First-principles data

We ran transition-state theory on HSE06-D3(BJ)//r²SCAN+rVV10 on the reaction O-H* + Mo(NtBu)2(NMe2)2 → O-Mo(NtBu)(NHtBu)(NMe2)2* (Mo(NtBu)2(NMe2)2 = bis(tert-butylimido)bis(dimethylamido)molybdenum) on β-Si3N4(0001) with 6.0 OH and 6.0 NH per nm² (1.50 nm² cell, gas at 10 Pa) (remark: r2SCAN+rVV10 missed its lab check on sticking probabilities; a lower path may exist; the slab has a lower form; with estimated vibrations) and found that its log10(k/s⁻¹) from the adsorbed state at 250 °C is 5.5.
When the reaction tBuCOOH → O2CtBu* + H* (by O-H scission; tBuCOOH = pivalic acid) on a-Al2O3 (7.2 OH/nm²) (A = 1.11 nm², P = 10 Pa) is calculated with transition-state theory on ωB97M-V//r²SCAN+rVV10 (remark: r2SCAN+rVV10 missed its lab check on sticking probabilities; includes a surface proton's move; one patch of a glass that a learned potential made; the slab has a lower form; with estimated vibrations), the log10(k/s⁻¹) from the adsorbed state at 250 °C is 9.3.
We ran transition-state theory on optB88-vdW//r²SCAN+rVV10 on the reaction Ti(NMe2)4 → Ti(NMe2)3* + NMe2* (Ti(NMe2)4 = tetrakis(dimethylamido)titanium) on a-HfO2 (6.7 OH/nm²) (A = 1.19 nm², P = 10 Pa) (remark: r2SCAN+rVV10 missed its lab check on sticking probabilities; a lower path may exist; includes a rearrangement of the surface; one patch of a glass that a learned potential made; with estimated vibrations) and found that its log10(k/s⁻¹) from the adsorbed state at 250 °C is 2.9.
When the reaction Ru(tmm)(CO)3 → Ru(tmm)(CO)2* + CO (Ru(tmm)(CO)3 = tricarbonyl(trimethylenemethane)ruthenium) at a full inhibitor layer of methanesulfonic acid (bound by MeSO3H + OH* → CH3SO3* + H2O; 3.4 per nm²) on a-SiO2 (4.1 OH/nm²) (A = 1.45 nm², P = 10 Pa) is calculated with transition-state theory on rev-vdW-DF2//r²SCAN+rVV10 (remark: not checked against measurements; from a constrained structure, not a true saddle; one patch of a glass that a learned potential made; the constraint may raise the top; the slab has a lower form; with estimated vibrations), the log10(k/s⁻¹) from the adsorbed state at 250 °C is -19.7.
When the reaction [C6H17N2Si]* + Ru(C6H6)(chd) → [C6H17N2Si]Ru(C6H6)* + chd (Ru(C6H6)(chd) = (benzene)(1,3-cyclohexadiene)ruthenium) at a full inhibitor layer of bis(dimethylamino)dimethylsilane (bound by SiMe2(NMe2)2 → SiC6H17N2* + ½ H2; 1.9 per nm²) on Ru (0001), bare (A = 1.57 nm², P = 10 Pa) is calculated with transition-state theory on rev-vdW-DF2//r²SCAN+rVV10 (remark: not checked against measurements; from a constrained structure, not a true saddle; the true top may be higher; with estimated vibrations), the log10(k/s⁻¹) from the adsorbed state at 250 °C is -14.2.
We ran transition-state theory on optB88-vdW//r²SCAN+rVV10 on the reaction [C4H10O3P]* + Ru(tmm)(CO)3 → [C4H10O3P]Ru(tmm)(CO)2* + CO (Ru(tmm)(CO)3 = tricarbonyl(trimethylenemethane)ruthenium) at a full inhibitor layer of butylphosphonic acid (bound by BuPO3H2 + OH* → PC4H10O3* + H2O; 1.4 per nm²), less one molecule per cell, on model native oxide of W: a-WO3, 4.1 OH nm⁻² (A = 1.46 nm², P = 10 Pa) (remark: not checked against measurements; an unconfirmed saddle; one patch of a glass that a learned potential made; with estimated vibrations) and found that its log10(k/s⁻¹) from the adsorbed state at 250 °C is -7.5.
We ran transition-state theory on rev-vdW-DF2//r²SCAN+rVV10 on the reaction [C5H4N]* + Ru(tmm)(CO)3 → [C5H4N]Ru(tmm)(CO)2* + CO (Ru(tmm)(CO)3 = tricarbonyl(trimethylenemethane)ruthenium) at a full inhibitor layer of pyridine (bound by pyridine → C5H4N* + ½ H2; 4.7 per nm²), less one molecule per cell, on bare W(110) (1.48 nm² cell, gas at 10 Pa) (remark: not checked against measurements; a structure isn't fully relaxed; an upper limit; from a constrained structure, not a true saddle; the true top may be higher; with estimated vibrations) and found that its log10(k/s⁻¹) from the adsorbed state at 250 °C is -0.5.
We ran transition-state theory on optB88-vdW//r²SCAN+rVV10 on the reaction Ru(tmm)(CO)3 → C7H5O3Ru* + H* (by C-H scission; Ru(tmm)(CO)3 = tricarbonyl(trimethylenemethane)ruthenium) at a full inhibitor layer of aniline (bound by aniline → aniline*; 1.8 per nm²) on Pt (111), bare (A = 1.67 nm², P = 10 Pa) (remark: not checked against measurements; from a constrained structure, not a true saddle; the inhibitors move aside, over an unknown barrier; the top may be a constrained point on the way into the layer; with estimated vibrations) and found that its log10(k/s⁻¹) from the adsorbed state at 250 °C is 4.3.